{"compound": "tetragonal LiAg₁₁Au₄ (111) surface", "space_group": "I4/mmm", "method": "r²SCAN", "work function Φ [eV]": 4.48}
{"compound": "tetragonal Pd₆PbSn (111) surface", "space_group": "P4/mmm", "method": "r²SCAN", "work function Φ [eV]": 4.46}
{"compound": "monoclinic Sc₅SiTe₅ (101) surface", "space_group": "C2/m", "method": "r²SCAN+rVV10", "work function Φ [eV]": 4.06}
{"compound": "tetragonal Mo₂TcSi (210) surface", "space_group": "P4₂/mmc", "method": "r²SCAN", "work function Φ [eV]": 4.39}
{"compound": "orthorhombic Sc₃As₂S (001) surface", "space_group": "Immm", "method": "PBEsol", "work function Φ [eV]": 3.52}
{"compound": "tetragonal Hf₂Nb₉Tc (110) surface", "space_group": "P4/mmm", "method": "r²SCAN", "work function Φ [eV]": 4.51}
{"compound": "Sc2VC2", "space_group": "P-3m1", "system": "(10-13) surface", "method": "r²SCAN", "work function Φ [eV]": 3.24}
{"compound": "L11 PtCu (01-15) surface", "space_group": "R-3m", "method": "r²SCAN", "work function Φ [eV]": 5.00}
{"compound": "monoclinic MnFe₃Ga (21-1) surface", "space_group": "P2₁/m", "method": "r²SCAN", "work function Φ [eV]": 4.51}
{"compound": "trigonal TaNb₂Mo₃ (10-14) surface", "space_group": "P-3m1", "method": "r²SCAN", "work function Φ [eV]": 3.91}
{"compound": "trigonal Zr₇B₂N₆ (10-15) surface", "space_group": "P-3m1", "method": "r²SCAN", "work function Φ [eV]": 2.53}
{"compound": "monoclinic BaCaN₄ (010) surface", "space_group": "C2/m", "method": "LDA", "work function Φ [eV]": 2.32}